DFT results

HSE06 on r2SCAN geometries predicts that a Ga atom (bonded to 5 O; 3.28 Å from the defect) at an O vacancy holding one H (charge +1; as H on metal; the missing O was bonded to 3 In and 1 Ga; nearest metals Ga at 1.9 Å, In at 2.5 Å, In at 2.5 Å, In at 2.6 Å and Ga at 3.3 Å) in low-density amorphous InGaZnO4 (5.53 g/cm³) (remark: such values missed their lab check; a learned potential made the glass) has a quadrupole coupling C_Q of ⁷¹Ga of 12.1 MHz.